transition-state theory on rev-vdW-DF2//r2SCAN+rVV10 predicts that the reaction Hf(MeCp)2Me(OMe) → Hf(MeCp)2(OMe)* + Me* (Hf(MeCp)2Me(OMe) = methoxo(methyl)bis(methylcyclopentadienyl)hafnium) at a full inhibitor layer of aniline (bound by aniline → C6H6N* + ½ H2; 5.4 per nm²), less one molecule per cell, on clean Cu(111) (1.48 nm² cell, gas at 10 Pa) (remark: not checked against measurements; a lower path may exist; a surface atom is drawn up, over an unknown barrier; from a constrained structure, not a true saddle; the product can fall back, so it assumes a further step that takes 1 s; with estimated vibrations) has a base-10 logarithm of the per-site net rate in s⁻¹ at 150 °C, assuming no competing reactions of -32.5, a base-10 logarithm of the per-site net rate in s⁻¹ at 250 °C, assuming no competing reactions of -29.2 and a base-10 logarithm of the per-site net rate in s⁻¹ at 350 °C, assuming no competing reactions of -27.0.
transition-state theory on HSE06-D3(BJ)//r2SCAN+rVV10 gives the reaction [C6H6N]* + MoCl5 → Cl* + [C6H6N]MoCl4 at a full inhibitor layer of aniline (bound by aniline + OH* → C6H6N* + H2O; 4.2 per nm²), less one molecule per cell, on amorphous HfO<sub>2</sub> film surface with an areal OH density of 6.7/nm² (1.19 nm² cell, gas at 10 Pa) (remark: not checked against measurements; in the adsorbed product the ligand only bridges to the surface; one patch of a glass that a learned potential made; with estimated vibrations) a base-10 logarithm of the per-site net rate in s⁻¹ at 250 °C, assuming no competing reactions of 4.1, a base-10 logarithm of the per-site net rate in s⁻¹ at 400 °C, assuming no competing reactions of 4.1 and a base-10 logarithm of the per-site net rate in s⁻¹ at 550 °C, assuming no competing reactions of 4.0.
transition-state theory on rev-vdW-DF2//r2SCAN+rVV10 predicts that the reaction N-H* + Ru(EtCp)(NC4H4) → N-Ru(EtCp)* + pyrrole (Ru(EtCp)(NC4H4) = (ethylcyclopentadienyl)(pyrrolyl)ruthenium) at a full inhibitor layer of acetylacetone (enol) (bound by Hacac + NH2* → C5H7O2* + NH3; 3.4 per nm²), less one molecule per cell, on amorphous Si<sub>3</sub>N<sub>4</sub> surface with 4.3 NH<sub>2</sub> nm⁻² and 4.3 NH nm⁻² (1.16 nm² cell, gas at 10 Pa) (remark: not checked against measurements; its edge-sharing tetrahedra may be unusually reactive; one patch of a glass that a learned potential made; the slab has a lower form; with estimated vibrations) has a base-10 logarithm of the per-site net rate in s⁻¹ at 150 °C, assuming no competing reactions of -22.1, a base-10 logarithm of the per-site net rate in s⁻¹ at 250 °C, assuming no competing reactions of -18.2 and a base-10 logarithm of the per-site net rate in s⁻¹ at 350 °C, assuming no competing reactions of -15.6.
transition-state theory on r2SCAN+rVV10 gives the reaction [C6H13S]* + Ru(tmm)(CO)3 → [C6H13S]Ru(tmm)(CO)2* + CO (Ru(tmm)(CO)3 = tricarbonyl(trimethylenemethane)ruthenium) at a full inhibitor layer of hexanethiol (bound by HexSH → C6H13S* + ½ H2; 5.6 per nm²) on pristine (100) surface of TiN (1.78 nm² cell, gas at 10 Pa) (remark: not checked against measurements; from a constrained structure, not a true saddle; its electronic state is in doubt; the final products' energy is unknown; with estimated vibrations) a base-10 logarithm of the per-site net rate in s⁻¹ at 150 °C, assuming no competing reactions of -79.6, a base-10 logarithm of the per-site net rate in s⁻¹ at 250 °C, assuming no competing reactions of -64.8 and a base-10 logarithm of the per-site net rate in s⁻¹ at 350 °C, assuming no competing reactions of -54.8.
transition-state theory on HSE06-D3(BJ)//r2SCAN+rVV10 predicts that the reaction Mo(cht)(CO)3 → Mo(cht)(CO)2* + CO (Mo(cht)(CO)3 = tricarbonyl(cycloheptatriene)molybdenum) at a full inhibitor layer of ethanol (bound by EtOH + OH* → C2H5O* + H2O; 5.4 per nm²), less one molecule per cell, on amorphous Al2O3 with 7.2 OH per nm² (1.11 nm² cell, gas at 10 Pa) (remark: not checked against measurements; a spectator ligand has slipped on or left its metal; from a constrained structure, not a true saddle; one patch of a glass that a learned potential made; the separated products may be too high; the slab has a lower form; with estimated vibrations) has a base-10 logarithm of the per-site net rate in s⁻¹ at 150 °C, assuming no competing reactions of -31.2, a base-10 logarithm of the per-site net rate in s⁻¹ at 250 °C, assuming no competing reactions of -25.7 and a base-10 logarithm of the per-site net rate in s⁻¹ at 350 °C, assuming no competing reactions of -21.9.
transition-state theory on rev-vdW-DF2//r2SCAN+rVV10 predicts that the reaction SiH3(NiPr2) → SiH2(NiPr2)* + H* (SiH3(NiPr2) = (diisopropylamino)silane) at a full inhibitor layer of (dimethylamino)trimethylsilane (bound by SiMe3(NMe2) → SiC5H14N* + ½ H2; 1.9 per nm²) on clean Ru(0001) (1.57 nm² cell, gas at 10 Pa) (remark: not checked against measurements; other bonds change too; the inhibitors move aside, over an unknown barrier; with estimated vibrations) has a base-10 logarithm of the per-site net rate in s⁻¹ at 150 °C, assuming no competing reactions of 4.3, a base-10 logarithm of the per-site net rate in s⁻¹ at 250 °C, assuming no competing reactions of 4.3 and a base-10 logarithm of the per-site net rate in s⁻¹ at 350 °C, assuming no competing reactions of 4.3.
transition-state theory on HSE06-D3(BJ)//r2SCAN+rVV10 predicts that the reaction MoOCl4 → MoOCl3* + Cl* on hydroxylated monoclinic ZrO<sub>2</sub>(-111) facet bearing 4.5 bridging OH groups per square nanometer (1.33 nm² cell, gas at 10 Pa) (remark: r2SCAN+rVV10 missed its lab check on sticking probabilities; includes a rearrangement of the surface; other bonds change too; the product can fall back, so it assumes a further step that takes 1 s; with estimated vibrations) has a base-10 logarithm of the per-site net rate in s⁻¹ at 150 °C, assuming no competing reactions of 1.9, a base-10 logarithm of the per-site net rate in s⁻¹ at 250 °C, assuming no competing reactions of 1.9, a base-10 logarithm of the per-site net rate in s⁻¹ at 350 °C, assuming no competing reactions of 1.6 and a base-10 logarithm of the per-site net rate in s⁻¹ at 450 °C, assuming no competing reactions of 1.3.
transition-state theory on HSE06-D3(BJ)//r2SCAN+rVV10 predicts that the reaction Ru(PhEt)(Et-chd·H)* + H2 → Ru(Et-chd·H)(H2)* + PhEt on amorphous SiO2 with 4.1 OH per nm², carrying the product of O-H* + Ru(PhEt)(Et-chd) → O-Ru(PhEt)(Et-chd·H)* (1.45 nm² cell, gas at 10 Pa) (remark: not checked against measurements; a lower path may exist; from a constrained structure, not a true saddle; one patch of a glass that a learned potential made; the precursor's own reaction is doubtful; the slab has a lower form; with estimated vibrations) has a base-10 logarithm of the per-site net rate in s⁻¹ at 150 °C, assuming no competing reactions of -19.0, a base-10 logarithm of the per-site net rate in s⁻¹ at 250 °C, assuming no competing reactions of -14.7, a base-10 logarithm of the per-site net rate in s⁻¹ at 350 °C, assuming no competing reactions of -11.7 and a base-10 logarithm of the per-site net rate in s⁻¹ at 450 °C, assuming no competing reactions of -9.6.